tetragonal Bi1 Br6 Cs2 Cu1 [P4/mmm] by WC => V/N 34.2 Å^3/atom